Cu<sub>2</sub>Ta<sub>4</sub>O<sub>11</sub> (No. 40)
functional: DFT (r2SCAN)
ΔE<sub>f</sub>: -2.6 eV per atom